Simulation summary

Calculations on 3C-SiC(110) surface (space group F-43m) (d_slab = 6.2 Å, hydrogen termination) with GGA-PBEsol yield a calculated VBM–CBM gap of 2.33 eV. In the lab, bulk SiC (3C, F-43m) shows a band gap of 2.2 eV (298 K).
Calculations on ilmenite-type MgSiO3 with r2SCAN+rVV10 yield a calculated VBM–CBM gap of 7.13 eV. In experiments on MgSiO3 (enstatite, Pbca), the band gap is 8.8 eV (300 K, normal-incidence specular reflectance).
With GGA-PBE, we obtain for the (001) surface of NaIn (space group Fd-3m) (5.6 Å film) a calculated VBM–CBM gap of 0.00 eV.
Calculations on cubic Mg4TeS3 (space group Pm-3m) with HSE06@PBE yield a calculated VBM–CBM gap of 2.73 eV.
With HSE06@PBE, we obtain for rhombohedral Cs6OCl4 (space group R-3c) a calculated VBM–CBM gap of 3.71 eV.
Calculations on orthorhombic Cu2WS2Se2 (space group Cmm2) with HSE yield a calculated VBM–CBM gap of 1.67 eV.
With revPBE+D3, we obtain for orthorhombic Sb4Se5S (space group Pmn21) a calculated VBM–CBM gap of 0.82 eV.
With GGA-PBE, we obtain for monoclinic BiSb(010) surface (space group P21/m) (9.0 Å thick layer) a calculated VBM–CBM gap of 0.00 eV.